Calculated properties

DFT-r2SCAN run on SnO2 (P42/mnm) with S on 3.12% of the O sites (1.7×10²¹ cm⁻³), periodic array of neutral dopants, at the undoped r2SCAN lattice, site symmetry m (remark: not checked against measurements; another form is close in energy, and other methods may prefer it) finished: avg. NN bond length at the S atom = 2.328 angstrom, minimum nearest-neighbour distance of S = 2.311 angstrom, maximum S–ligand bond length = 2.337 angstrom, distance of S from the ideal lattice position = 0.48 angstrom, mean NN distance dNN of the replaced atom (undoped host) = 2.064 angstrom, mean Δa/a0 (free cell) = 0.735 %
DFT-r2SCAN run on InAs (space group F-43m) doped with S to 1.1×10²¹ cm⁻³ (6.25% substitution of As), periodic array of neutral dopants, at the undoped r2SCAN+rVV10 lattice, site symmetry -43m (remark: not checked against measurements) finished: avg. NN bond length at the S atom = 2.653 angstrom, distance of S from the ideal lattice position = 0.00 angstrom, mean NN distance dNN of the replaced atom (undoped host) = 2.634 angstrom
DFT-r2SCAN run on InP (F-43m) with S replacing 3.12% of the P atoms (6.1×10²⁰ cm⁻³), periodic array of neutral dopants, at the undoped r2SCAN+rVV10 lattice, site symmetry -43m (remark: not checked against measurements) finished: avg. NN bond length at the S atom = 2.627 angstrom, distance of S from the ideal lattice position = 0.00 angstrom, mean NN distance dNN of the replaced atom (undoped host) = 2.549 angstrom
DFT-r2SCAN run on monoclinic β polymorph of Ga2O3 (C2/m) with O-site S doping (site fraction 2.78%, dopant density 1.6×10²¹/cm³), periodic array of neutral dopants, site beside 3 Ga (1 of them tetrahedral), at the undoped r2SCAN lattice, site symmetry m (remark: not checked against measurements) finished: avg. NN bond length at the S atom = 2.234 angstrom, minimum nearest-neighbour distance of S = 2.168 angstrom, maximum S–ligand bond length = 2.267 angstrom, distance of S from the ideal lattice position = 0.45 angstrom, mean NN distance dNN of the replaced atom (undoped host) = 1.909 angstrom